With B2GP-PLYP-D3(BJ)//ωB97X-D3(BJ), we obtain for the gas-phase dissociation ZrOBr2 → ZrOBr + Br (remark: not checked against measurements) a bond dissociation energy (BDE) at 0 K of 4.47 eV. With LAK + Boltzmann transport with a constant mean free path, we obtain for CrB-type YGe (after r2SCAN structural relaxation, unit cell with c < a < b) (remark: not checked against measurements) a Δρ⊥/ρ0 (orbital, averaged over three axes, Bλ = 100 T·nm) of 0.64 %, a Δρ⊥/ρ0 (orbital, averaged over three axes, Bλ = 1000 T·nm) of 29 %, a longitudinal Lorentz-force magnetoresistance Δρ/ρ0 (three-axis mean, B × mean free path = 100 T nm) of 0.40 % and a longitudinal Lorentz-force magnetoresistance Δρ/ρ0 (three-axis mean, B × mean free path = 1000 T nm) of 18 %.